Calculated properties

When monoclinic PbBiVO5 [C2/m] is calculated with DFT-r2SCAN, the ΔE_f is -1.9 eV/atom.
We ran DFT-r2SCAN on KVO2(OH)2 [P212121] and found that its ΔE_f is -2.0 eV/atom.
When orthorhombic NdRhIn2 [Cmcm] is calculated with DFT-r2SCAN, the ΔE_f is -0.7 eV/atom.
When orthorhombic Na2PbCl4 [Pbam] is calculated with r2SCAN+rVV10, the ΔE_f is -1.8 eV/atom.
We ran DFT-r2SCAN on cubic LiSr4B3N6 [Im-3m] and found that its ΔE_f is -1.3 eV/atom.
We ran DFT-r2SCAN on tetragonal ScZrNi2Pb2 [I-42d] and found that its ΔE_f is -0.5 eV/atom.
We ran DFT-r2SCAN on orthorhombic BaNiC [Pnma] and found that its ΔE_f is 0.1 eV/atom.
We ran DFT-r2SCAN on La2H2Se [P-3m1] and found that its ΔE_f is -1.4 eV/atom.
We ran DFT-PBE on tetragonal CsZrRh5As2 [P4/mmm] and found that its ΔE_f is -0.6 eV/atom.
When cubic ZrIr2Zn [Fm-3m] is calculated with DFT-r2SCAN, the ΔE_f is -0.7 eV/atom.
When tetragonal K2MgCl4 [I4/mmm] is calculated with r2SCAN+rVV10, the ΔE_f is -2.3 eV/atom.
When Ca3Cu2Si2 [Immm] is calculated with DFT-r2SCAN, the ΔE_f is -0.3 eV/atom.